First-principles data

GaSc₆N₇ (R3̄m) was studied in DFT-LDA, where its volume equals 10.6 Å³ per atom.

CrMo₃N₄ (C2/m) (at 10 GPa) was studied in DFT (PBEsol), where its volume equals 9.1 Å³ per atom.